Ta2Al [I41/amd], (001) surface, 6.5 Å film | HSE06 (remark: doubtful: it includes the strain energy of another functional's geometry) | surface energy γ 2.27 J m-2
Au6Ag5Ge [Immm], (001) surface, 6.1 Å film | SG4 | mean density of states in a window of roughly ±0.2 eV centred on E$_F$ 0.324 states/eV per atom
Sc$_3$P$_2$ [Pnma], Sb atom occupying a P lattice site (7-fold site), sublattice concentration 1/16 | r²SCAN | mean density of states in a window of roughly ±0.4 eV centred on E$_F$ 0.688 states/eV per atom
ordered Al$_{0.8}$In$_{0.2}$P$_{0.6}$Sb$_{0.4}$ [Imm2] | r2SCAN+rVV10 | calculated VBM–CBM gap 0.95 eV
Pd2B [Pnnm], (001) surface, 4.7 Å film | PBEsol+DMFT | calculated VBM–CBM gap 0.00 eV
MgMoF$_6$ [C2/m], free-standing 2D crystal, 1L | r2SCAN+D3(BJ) | electron affinity χ 6.03 eV
Sc$_6$SeS$_5$ [C2/m], (010) surface, 11.0 Å thick film | SevenNet-l3i5 (machine-learned potential) | surface energy γ 1.03 J m-2
HfMoCN [P31m], W atom occupying a Mo lattice site (3-fold site), sublattice concentration 1/9 | BEEF-vdW | mean density of states in a window of roughly ±0.4 eV centred on E$_F$ 0.426 states/eV per atom
FeCo5Al4 [P4/mmm] | PET-OMat-S (machine-learned potential) | formation energy -0.49 eV/atom
LaPd [Pnma] | r²SCAN | mean density of states in a window of roughly ±0.4 eV centred on E$_F$ 0.716 states/eV per atom
BaPdNiZn [R3m], La atom occupying a Ba lattice site, sublattice concentration 1/8 | N12 | mean density of states in a window of roughly ±0.4 eV centred on E$_F$ 0.506 states/eV per atom
omega-WB$_2$, S atom occupying a B lattice site (site 3 of 3), sublattice concentration 1/32 | r²SCAN | energy of substitution 3.16 eV
BaTl$_2$Cr$_2$O$_8$ [R$\bar{3}$m], neutral interstitial O, supercell of 26 atoms | r²SCAN | net magnetic moment of the simulation cell (spin only) 2 Bohr magnetons | largest atomic spin magnetic moment 1.528 Bohr magnetons
Sr3SSe2 [Immm] | r²SCAN | cell volume per atom 29.8 A^3/atom
Ag4CdGe2S7 [Cc], Cl substituting for S (site 6 of 7), 1 in 14 | HSE06 | calculated maximum bandgap in the neighbourhood of the Fermi energy 0.898 eV | calculated energy gap between occupied and unoccupied states 0.898 eV | net magnetic moment of the simulation cell (spin only) 1 Bohr magnetons | largest atomic spin magnetic moment 0.225 Bohr magnetons
TlCrOsO$_6$ [P312], (11$\bar{2}$0) surface, 7.6 Å thick film | EV93 | largest atomic spin magnetic moment 1.470 Bohr magnetons